DFT results

When an O atom (bonded to 4 Zn; 2.58 Å from the defect) at an O vacancy holding one H (charge -1; as H on metal; the missing O was bonded to 1 Ga and 3 Zn; nearest metals Zn at 1.5 Å, Ga at 1.7 Å, Zn at 2.0 Å, Zn at 2.3 Å and Ga at 3.4 Å) in amorphous In-Ga-Zn oxide (In:Ga:Zn = 1:3:6) is calculated with HSE06 on r2SCAN geometries (remark: such values missed their lab check; a learned potential made the glass; metals trap two of the electrons, and in HSE06 such forms are almost never as stable as charge +1; the sign means little, as η is near 1), the C_Q (e²qQ/h) of ¹⁷O is 2.54 MHz.
When an F atom (bonded to As of the surface) of reacted ClF3 (split into Cl (on As), F (on As) and 2 × F (on Ga)) on bare GaAs(110) (coverage 0.74 per nm²) is calculated with HSE06 ΔSCF on r2SCAN+rVV10 geometries (remark: not checked against measurements; other products may be lower), the F 1s BE shift from the 3-atom average of F bonded to Cl in gas-phase ClF3 is -4.08 eV.
We ran r2SCAN+rVV10//rev-vdW-DF2 on CCHCHCHCHC adsorbed on Ir(111) already carrying 3.9 N adatoms per square nanometre (slab area 1.03 × 10⁻¹⁴ cm² per cell) (remark: the same calculation in rev-vdW-DF2 missed its lab check on clean surfaces; the layer rearranges into a higher form than its reference, and a lower one may exist) and found that its formation energy ΔEf with respect to gaseous CH4 and H2 is 6.81 eV and its adsorption energy penalty vs. the clean surface (positive = weaker binding) is 1.05 eV.
When F on O's site next to P on Si's site in Si2N2O in Cmc21 (charge +1, spin 1/2, about C1 symmetry, nucleus: N with 1 P at 1.64 Å and 2 Si at 1.76 to 1.78 Å, 1.64 Å from the atom with the most spin) is calculated with r2SCAN on HSE06 geometries, the quadrupolar coupling constant CQ for nitrogen-14 is -2.51 MHz and the local spin population from Voronoi analysis is 0.135 electrons.
When the recoil ejection of HfF5 from the surface of initially bare monoclinic HfO2(-111), then modified (O replaced by 2 F: 10.7 per nm²) (kick along the outward normal to the group HfF5 as a whole with ligands that it shared with its neighbours, which has 2 Hf-F and 3 F-Hf bonds to the surface and whose Hf lies 1.89 Å below the highest atom, 1.31 nm² cell at 0 K) is calculated with r2SCAN+rVV10 on r2SCAN geometries (remark: not checked against measurements), the unrelaxed removal energy of neutral HfF5 (all atoms fixed) is 14.41 eV.
When the protonolysis reaction W(NH2)3Br2(g) + NH3(g) → W(NH2)4Br(g) + HBr(g) is calculated with r2SCAN-D4//ωB97X-D3(BJ) (remark: the same calculation in ωB97M-V missed its lab check on transition metals' reaction enthalpies; strong spin-orbit coupling is left out), the enthalpy of reaction at 298 K is 68.1 kJ mol⁻¹.
When an O atom (bonded to 1 In and 2 Ga; 3.91 Å from the defect) at interstitial H (charge -1; as H on metal; nearest metals Ga at 1.6 Å, In at 2.1 Å, In at 2.6 Å, In at 3.2 Å and In at 3.5 Å) in amorphous In-Ga-O with In:Ga = 2:1 is calculated with r2SCAN (remark: not checked against measurements; a learned potential made the glass; usually not the lowest form at this charge; without the cell's charged background, about 0.2 eV higher per unit of positive charge; with the core hole its sign may differ), the initial-state O 1s core-level shift (CLS) from the mean O binding energy in the defect-free film is -0.51 eV and the O 1s binding energy shift in the initial-state approximation, relative to the same atom without the defect is -0.41 eV.
We ran r2SCAN+rVV10 on a surface O atom (bonded to Ti, and to Ti of the adsorbate; 0.3 Å above the adsorbate-free surface's top heavy atom) beside the adsorbed product of the step O-H* + Ti(OEt)4 → O-Ti(OEt)3* + EtOH on OH-terminated anatase TiO2(001) (4.7 terminal OH nm⁻²) (adsorbate coverage of 0.78 per nm²) (remark: the real surface's full reconstruction is left out; the product may have lower forms) and found that its bond length d(O-Ti) is 1.79 Å and its surface–adsorbate O–Ti bond length is 1.84 Å.
We ran PBEsol on HSE06 geometries on Si incorporated on the La sublattice neighboring the O self-interstitial in A-La2O3 (charge 0, spin 1/2, about C1 symmetry, nucleus: La with 7 O at 2.35 to 2.74 Å, 2.64 Å from the atom with the most spin, mean of 2 alike) (remark: this charge is never the stable one; the isotropic part lacks core polarization) and found that its ¹³⁹La isotropic hyperfine coupling constant is -9.99 MHz and its ¹³⁹La dipolar hyperfine term A_dip (A∥ = A_iso + 2A_dip) is -1.11 MHz.
We ran HSE06 + one-dimensional multiphonon theory on B incorporated on the Si sublattice neighboring an interstitial Cu atom in low quartz (O2Si) (N↑ − N↓ equivalent to 0 μB at q = 0 and 1 μB at q = -1) (remark: one charge is never the lowest (negative U); from an extrapolated curve; such values missed their lab check badly, and real capture can be far faster) and found that its electron-capture cross section of the 0 charge state at room temperature, direct multiphonon process is 1.5e-18 cm², its electron-capture cross section of the 0 charge state at 150 K, direct multiphonon process is 4.3e-22 cm², its electron-capture cross section of the 0 charge state at 450 K, direct multiphonon process is 4.2e-17 cm², its Cn (300 K, direct multiphonon capture, defect charge q = 0 before capture) is 2.5e-11 cm³/s and its Ea of the electron capture cross section around 300 K, defect initially in charge state 0 is 0.25 eV.
We ran r2SCAN on HSE06 geometries on C incorporated on the O sublattice neighboring Ge incorporated on the Al sublattice in α-Al2O3 in R-3c (charge +1, spin 1, about C1 symmetry, nucleus: O with 4 Al at 1.86 to 2.00 Å, 2.68 Å from the atom with the most spin) (remark: in a test radical the isotropic part was over 25% off the all-electron value) and found that its ¹⁷O A_iso is -13.2 MHz and its ¹⁷O anisotropic hfi parameter (A∥ − a)/2 is -4.03 MHz.
We ran r2SCAN with a full core hole on the O atom (of those within 4 Å) whose 1s level changes most at an O vacancy (charge +2) in amorphous In-Ga-Zn-O (In:Ga:Zn = 4:1:1) (remark: such values missed their lab check; a learned potential made the glass; some sites include a lasting rearrangement of the glass) and found that its O K-edge XAS onset shift versus the same atom in the defect-free cell, averaged over 5 sites with 3 In neighbours is -0.15 eV, its O K-edge XAS onset shift versus the same atom in the defect-free cell, averaged over 6 sites with 4 In neighbours is -0.15 eV, its averaged shift in the absorption threshold energy of the O K edge relative to the same atom without the defect, 4 sites bonded to 1 In, 1 Ga and 1 Zn is -0.33 eV, its defect-induced shift of the O K-edge XANES centroid for the same atom (mean of 31 sites) is -0.12 eV, its lowest value over 31 sites of the oxygen K-edge X-ray absorption centroid shift, referenced to the same atom without the defect is -0.56 eV and its shift in the center of gravity of the O K-edge absorption spectrum relative to the same atom in the defect-free structure, highest value among 31 sites is 0.75 eV.
We ran r2SCAN+rVV10 on S replacing O near the interface of amorphous HfO2 on a single WS2 layer (d = 1.3 Å from interface 1 into a-HfO2, local coordination 3 × Hf) (remark: one site in one model; a metastable level in HSE06; the same calculation in HSE06 missed its lab check) and found that its +1/0 transition energy above the valence-band top of single-layer WS2 is 0.02 eV.
We ran optB88-vdW//rev-vdW-DF2 on the reaction SiH4* + F* → SiH3* + HF* on Ru(0001) precovered with 11.8 F per nm² (slab area 1.02 × 10⁻¹⁴ cm² per cell) (remark: the same calculation in rev-vdW-DF2 missed its lab check on clean surfaces' barriers; the barrier may be too high, as the path starts above the reactants' lowest state; only an estimate, as no saddle converged) and found that its activation barrier with respect to the separately adsorbed reactants is 1.50 eV.
When the reaction (CH3)2NNH2* → N(CH3)2* + NH2* on Mo(110) precovered with 1.1 PhMe per nm² (1.75 nm² cell) is calculated with RPBE//rev-vdW-DF2, the reaction barrier measured from the adsorbed reactant is 0.32 eV.
We ran PBEsol on rescaled r2SCAN geometries on one Cl atom captured by the W monovacancy in CW in P-6m2 (Cl at W vacancy, 5 W and 5 C neighbours, host C displaced off lattice sites, vacancy formation included, Cl from HCl releasing H2, elemental W reference) (remark: not checked against measurements) and found that its dissolution energy neglecting zero-point vibrations is 9.17 eV and its solution energy including r2SCAN zero-point energy is 9.19 eV.